Computed values

At the PBEsol level, Hf7SnB12Sb (space group P3m1) shows a formation energy of -0.94 eV per atom.

According to PBEsol, Ba5Sb4Te3 (space group P-3m1, No. 164) has a bulk modulus of 34 GPa.

According to r2SCAN, rocksaline MgWN2 has an electronic permittivity by r2SCAN of 9.94.

At the r2SCAN+rVV10 level, the Li3Sr2Bi(01-15) surface (space group R-3m, No. 166) shows a surface energy of 0.47 J/m².